Compound & Case & Functional & Remark & log10 of the reactive sticking coefficient at 300 °C, neglecting site blocking by the layer \\
\hline
the reaction Ru(Me-amd)2(CO)2* → Ru(Me-amd)(CO)2* + Me-amd* on Ru(10-15) precovered with 5.9 CO per nm² & 1.69 nm² cell, Me-amd: N,N'-dimethylacetamidinate & harmonic transition-state theory on optB88-vdW//rev-vdW-DF2 & the same calculation in rev-vdW-DF2 missed its lab check on clean surfaces' barriers; any barrier to entering the layer is left out; may be too fast, as any rise to the separated fragments isn't counted & 0.0 \\
dissociation of adsorbed CH$_3$CH$_2$OH into adsorbed CH$_3$CHOH and H on CH$_2$CHCH$_2$-precovered Ir(111) (2.9 CH$_2$CHCH$_2$ per nm²) & periodic surface cell of 1.03 square nanometres & harmonic transition-state theory on optB88-vdW//rev-vdW-DF2 & the same calculation in rev-vdW-DF2 missed its lab check on clean surfaces' barriers; any barrier to entering the layer is left out & -6.5 \\
reaction Rh(CH2CHCHCH2)(Cp)* → Rh(Cp)* + CH2CHCHCH2* on Rh(111) precovered with 10.2 O per nm² & periodic surface cell of 1.57 square nanometres & harmonic transition-state theory on RPBE//rev-vdW-DF2 & any barrier to entering the layer is left out; DFT didn't follow the whole path; may be too fast, as any rise to the separated fragments isn't counted & -18.2 \\
the reaction MoO2I2* → MoOI2* + O* on Mo(321) precovered with 7.2 CO per nm² & 1.11 nm² cell & harmonic transition-state theory on RPBE//rev-vdW-DF2 & the saddle has no imaginary mode on a rigid slab; the surface itself rearranges; the layer rearranges into a higher form than its reference, and a lower one may exist; may be too fast, as any rise to the separated fragments isn't counted & 0.0 \\